Simulation summary

[r²SCAN+rVV10] unsupported (100) nanosheet comprising 10 cationic layers of t-HfO2 (P42/nmc), hkl relative to a 3.6 Å × 3.6 Å × 5.2 Å cell, unpassivated (remark: this method missed its lab check; it may have no barrier to the lower form; only metastable): expansion (+) or contraction (−) of the 1–2 cation layer spacing relative to bulk (numbering starts at the outermost layer, both faces averaged) = -15.5 %, expansion (+) or contraction (−) of the 2–3 cation layer spacing relative to bulk (numbering starts at the outermost layer, both faces averaged) = 8.9 %, expansion (+) or contraction (−) of the 3–4 cation layer spacing relative to bulk (numbering starts at the outermost layer, both faces averaged) = -2.2 %, expansion (+) or contraction (−) of the 4–5 cation layer spacing relative to bulk (numbering starts at the outermost layer, both faces averaged) = 1.0 %, expansion (+) or contraction (−) of the 5–6 cation layer spacing relative to bulk (numbering starts at the outermost layer, both faces averaged) = -0.1 %
[DD-PBE0 on HSE06 geometries] diamond cubic Si (Fd-3m, no. 227), B_Si-C_i complex, charge 0, spin 1/2, about C2v symmetry, nucleus: Si with 1 C at 1.87 Å and 3 Si at 2.34 to 2.44 Å, 1.87 Å from the atom with the most spin, mean of 2 alike: atomic spin population (Voronoi partitioning) = 0.013 electrons
[rev-vdW-DF2 on r²SCAN+rVV10 geometries] Al adatom on monolayer 1H-MoS2 (free-standing, one S vacancy in the upper face) under 2% biaxial tension (remark: not checked against measurements; assumes that the spin changes freely): E_b(top→bottom) through the sheet, referenced to the landing site = 3.19 eV, permeation barrier through the sheet from the lower side, relative to the adsorption site where the atom lands = 2.78 eV
[r2SCAN] additional iridium atom in the amorphous SiO2 matrix, q = 0, average of the lowest-energy sites of the cells (remark: not checked against measurements; a learned potential made the glass): dissolution energy relative to bulk Ir = 4.78 eV, formation energy with μ_Ir set to the energy of an isolated Ir atom = -2.33 eV